When Sn₂SrBaN₄ (I-4) (uniaxial [110] strain of -0.5%) is calculated with r²SCAN+rVV10, the energy relative to the unstrained structure is 0.051 meV per atom and the uniaxial stress (tension positive) is -0.183 GPa.
We ran MS-PBEl on Zn₂Pb₃Te₅ (R3m) and found that its hole eff. mass (directional harmonic avg.) is 0.539 m₀.